Computed values

Zn2TiO4 [R-3] / r2SCAN+rVV10 / electron effective mass for density of states calculations 0.68 mₑ / DOS effective mass md* for holes 3.61 mₑ / minimum CB to CB+1 separation ΔE_min around the CBM 0.69 eV / electron effective mass in the lightest direction 0.67 mₑ / heaviest principal electron mass 0.73 mₑ / energy separation between the CBM and the opposite-spin conduction band edge 0.00 eV